Within HSE06 on r2SCAN geometries, a Ga atom (neighbours O at 1.85, 1.87 and 1.89 Å; H at 1.56 Å; nearest metal Ga at 3.05 Å; 1.56 Å from the defect) at an O vacancy holding one H (charge -1; as H on metal; the missing O was bonded to 1 In and 2 Ga; nearest metals Ga at 1.7 Å, In at 1.8 Å, Ga at 2.2 Å, Ga at 3.2 Å and Ga at 3.3 Å) in non-crystalline In-Ga oxide of metal composition In:Ga = 1:5 (remark: such values missed their lab check; a learned potential made the glass; metals trap two of the electrons, and in HSE06 such forms are almost never as stable as charge +1) is found to have a quadrupole coupling C_Q of ⁷¹Ga of -22.8 MHz and a field-gradient asymmetry η of 0.29.
A Ga atom (bonded to 4 O; 1.74 Å from the defect) at an O vacancy holding two H (charge 0; as two H on metals; the missing O was bonded to 3 Ga; nearest metals Ga at 1.7 Å, Ga at 1.9 Å, Ga at 2.0 Å, Ga at 3.2 Å and Zn at 3.2 Å) in non-crystalline Ga-Zn oxide of metal composition Ga:Zn = 5:1 was studied in DFT-r2SCAN (remark: such values missed their lab check; a learned potential made the glass; includes a lasting rearrangement of the glass), where its quadrupole coupling C_Q of ⁷¹Ga equals 15.5 MHz and its field-gradient asymmetry η equals 0.53.
Within HSE06 on r2SCAN geometries, a Ga atom (bonded to 4 O; 3.64 Å from the defect) at an O vacancy (charge 0; the missing O was bonded to 1 In and 2 Ga; nearest metals In at 1.6 Å, Ga at 1.8 Å, Ga at 2.1 Å, In at 2.9 Å and In at 3.6 Å) in amorphous In-Ga-Zn-O (In:Ga:Zn = 2:3:1) (remark: such values missed their lab check; a learned potential made the glass) is found to have a quadrupole coupling C_Q of ⁷¹Ga of -15.6 MHz.
A Ga atom (bonded to 3 O; to 4 O without the defect; 1.34 Å from the defect) at an O vacancy with one H 3.9 Å away (charge -1; as H on metal; the missing O was bonded to 3 Ga; the metals nearest to the vacant site are Ga at 1.3 Å, Ga at 1.5 Å, Zn at 1.8 Å, Zn at 3.2 Å and Zn at 3.3 Å) in non-crystalline Ga-Zn oxide of metal composition Ga:Zn = 1:1 was studied in HSE06 on r2SCAN geometries (remark: such values missed their lab check; a learned potential made the glass; metals trap two of the electrons), where its quadrupole coupling C_Q of ⁷¹Ga equals 18.9 MHz.
A Ga atom (bonded to 4 O; 3.49 Å from the defect) at interstitial H (charge -1; as a hydroxyl; nearest metals Ga at 2.5 Å, Ga at 2.6 Å, In at 2.6 Å, Ga at 2.8 Å and In at 2.8 Å) in non-crystalline In-Ga oxide of metal composition In:Ga = 1:2 was studied in DFT-r2SCAN (remark: such values missed their lab check; a learned potential made the glass; metals trap two of the electrons, and in HSE06 such forms are almost never as stable as charge +1; includes a lasting rearrangement of the glass), where its quadrupole coupling C_Q of ⁷¹Ga equals 24.1 MHz and its field-gradient asymmetry η equals 0.51.
Within DFT-r2SCAN, a Ga atom (bonded to 4 O; to 5 O without the defect; 2.32 Å from the defect) at an O vacancy (charge +2; the missing O was bonded to 2 Ga and 1 Zn; nearest metals Ga at 2.0 Å, Ga at 2.3 Å, Ga at 2.6 Å, Zn at 2.7 Å and In at 3.4 Å) in amorphous In-Ga-Zn-O (In:Ga:Zn = 1:4:1) (remark: such values missed their lab check; a learned potential made the glass; includes a lasting rearrangement of the glass) is found to have a quadrupole coupling C_Q of ⁷¹Ga of 17.7 MHz and a field-gradient asymmetry η of 0.73.
A Ga atom (bonded to 5 O at 1.89 to 2.16 Å) (the lower in coupling of 2 such) in Ga₂O₃ (amorphous) (defect-free, melt-quenched sample 6) was studied in r2SCAN with semicore states (remark: such values missed their lab check; a learned potential made the glass), where its quadrupole coupling C_Q of ⁷¹Ga equals -19.3 MHz.
Within r2SCAN with semicore states, a Ga atom (bonded to 5 O at 1.82 to 2.10 Å) in non-crystalline Ga-Zn oxide of metal composition Ga:Zn = 2:1 (defect-free, melt-quenched sample 3) (remark: such values missed their lab check; a learned potential made the glass; the sign means little, as η is near 1) is found to have a quadrupole coupling C_Q of ⁷¹Ga of 17.0 MHz.